DFT results

compound & space group & system & method & remark & E$_{vac}$ − E$_{F}$ [eV] \\
\hline
W3CrB4 & Imm2 & (100) surface, 7.7 Å film & r2SCAN & - & 4.62 \\
VPd2 & - & (100) film, about 12 Å thick, with Pt for the outermost Pd & HSE06 & - & 4.73 \\
tetragonal ScRhPtIn & I$\bar{4}$m2 & (100) facet, 8.5 Å thick film & r2SCAN+D3(BJ)-ATM & - & 4.01 \\
orthorhombic Zr$_{2}$AlSi$_{2}$ & Immm & (100) facet, 7.7 Å thick film & LDA & - & 4.45 \\
tetragonal Pu$_{2}$Pd$_{2}$In & P4/mbm & (100) facet, 11.1 Å thick film & LDA & not the ground state & 3.41 \\
Sr8RhAu2 & C2/m & (010) surface, 9.6 Å film & r2SCAN & - & 2.43 \\
rhombohedral Sc$_{2}$Au$_{4}$ZnGa & R$\bar{3}$m & (11$\bar{2}$0) facet, 11.5 Å thick film & HISS & - & 4.32 \\
orthorhombic Ni$_{5}$In$_{3}$Sn$_{2}$ & Cmcm & (110) facet, 7.9 Å thick film & PBEsol & - & 4.40 \\
orthorhombic InAlBP$_{3}$ & Imm2 & (010) facet, 9.2 Å thick film & r2SCAN & - & 4.90 \\
CaZn3Al & I4mm & (100) surface, 10.4 Å film & LDA & - & 3.97 \\
rhombohedral KPtF$_{6}$ & R$\bar{3}$ & (11$\bar{2}$0) facet, 7.4 Å thick film & N12 & - & 8.56 \\
cubic MnRh$_{2}$Ga & Fm$\bar{3}$m & (110) facet, 10.6 Å thick film & r2SCAN & - & 4.60 \\